First-principles data

According to DFT-PBEsol, cubic Y-Pd-Ag compound Y₂PdAg (Fm3̄m) has an incompressibility of 87 GPa. According to SOGGA, cubic Mg-Hf-Ni compound MgHfNi₂ (Fm3̄m) has an incompressibility of 141 GPa. According to PET-OMAD-S (machine-learned potential), monoclinic Sn₃SSe₂ (C2/c) has an incompressibility of 53 GPa. At the SevenNet-l3i5 (machine-learned potential) level, hexagonal CrGe₂ (chromium germanide) (P6₂22) shows an incompressibility of 130 GPa.